Simulation summary

We ran DFT-HSE06 on the point defect C_O in monoclinic HfO2 (charge +1, spin 1/2, on the O site with 3 Hf at a mean 2.08 Å, about C1 symmetry, nucleus: O with 4 Hf at 2.12 to 2.24 Å, 2.68 Å from the atom with the most spin) and found that its p-orbital spin population in the atom's PAW sphere is 0.008 electrons.

When Al on Si's site next to interstitial F in α-quartz SiO2 (space group P3221) (charge +1, spin 1/2, about C1 symmetry, nucleus: O with 2 Si at 1.60 to 1.63 Å, 2.52 Å from the atom with the most spin) is calculated with DFT-HSE06 (remark: a lower, rearranged state exists; HSE06, which gave the structure, may spread the hole too far), the p-orbital spin population in the atom's PAW sphere is 0.089 electrons.